Calculated properties

formula  symmetry  case  functional  remark  result
Sc5Rh2Al4  No. 55  -  r²SCAN  -  calculated bandgap energy 0.0 eV
HfSb(210) slab  No. 198  -  r²SCAN  -  workfunction 4.4 eV
Hg3Cd8RuTe12  No. 1  -  r2SCAN+rVV10  -  net magnetization 0.1 Bohr magnetons per atom
ErIn(BO3)2  No. 148  -  HSE06  4f levels left out  calculated lowest direct bandgap 6.22 eV; bandgap calculated with spin–orbit coupling (SOC) 5.77 eV
CaSnSe2  No. 141  -  r2SCAN+rVV10  -  modulus of rigidity (G) 31 GPa; modulus of elasticity in tension 78 GPa
S8O  No. 29  start: r²SCAN  GW (G0W0@r2SCAN)  -  calculated bandgap energy 3.9 eV
SrCu2O4  No. 88  -  r²SCAN  -  calculated lowest direct bandgap 1.02 eV; bandgap calculated with spin–orbit coupling (SOC) 1.02 eV
Sr2Zn2As3  C2/m  -  HSE06  -  calculated lowest direct bandgap 0.73 eV
copper metaborate CuB2O4  -  neutral vacant oxygen site (Va_O), under oxygen-rich conditions  r2SCAN+U  -  defect formation enthalpy ΔHf 4.2 eV
Hg2BeTe3  No. 36  beryllium-site lithium (Li_Be)  the study of a defect (r2SCAN+rVV10, against HSE06's band edges)  -  defect formation enthalpy at mid-gap EF under the growth conditions most favourable to the defect 0.19 eV; defect formation energy at mid-gap on the lowest-energy site under the most favorable growth conditions 0.19 eV
Sc5SbSe4  Immm  (010) surface  r²SCAN  -  specific surface energy 0.5 J/m^2
Sc3Cu2Ga(11-20) slab  No. 164  -  RPBE  -  Ead of H using RPBE -0.73 eV; energy of adsorption of OH (GGA-RPBE) -2.20 eV; RPBE ΔΔE_ads (H − OH) 1.47 eV
Re2Al  No. 139  -  GGA-PBEsol  -  cell volume per atom 14 Å3/atom
BaNi2(AsO4)2  R-3  (01-15) surface  r2SCAN+U  -  specific surface energy 0.8 J/m^2
Mg18Zn8TiO27  No. 166  -  r2SCANh  -  heat of formation -2.5 eV/atom
Mg2VN3  No. 36  -  r²SCAN  -  Wulff shape flatness 1.21; largest {hkl} Wulff area fraction 35 %; average surface energy γ_avg of the Wulff particle 1.69 J/m^2; ΔEf (5 nm particle) -0.989 eV/atom
Nb7B4C4  No. 71  -  r2SCAN, for its lowest face  -  surface energy γ 1.54 J/m^2; work function Φ 3.15 eV
BiCoO(AsO4)  No. 2  neutral vacant oxygen site (Va_O), under oxygen-rich conditions  r2SCAN+U  -  defect formation enthalpy ΔHf 2.7 eV
ordered Mg0.5Hg0.5Se  No. 122  -  the study of doping limits (r2SCAN, against HSE06's band edges)  -  Fermi-level limit for hole doping, measured upward from the top of the valence band 0.33 eV; n-type dopability limit below the conduction-band minimum (CBM) -0.31 eV
CdIn4Sb4Se  No. 160  interstitial chlorine (Cl_i)  the study of a defect (r2SCAN+rVV10, against HSE06's band edges)  -  defect formation enthalpy at mid-gap EF under the growth conditions most favourable to the defect 1.39 eV; interstitial formation energy at mid-gap (elemental reference) -0.48 eV
ScSb15Br48  Cm  (110) surface  r2SCAN+rVV10  -  specific surface energy 0.2 J/m^2
Li32MnTa31O64  No. 187  -  HSE06  -  calculated bandgap energy 1.3 eV
Nb2C(201) slab  No. 62  -  r2SCAN+rVV10  -  specific surface energy 3.2 J/m^2
Ag3ScCl6  No. 148  neutral vacant scandium site (Va_Sc), under scandium-rich conditions  r2SCAN+rVV10  -  defect formation enthalpy ΔHf 8.8 eV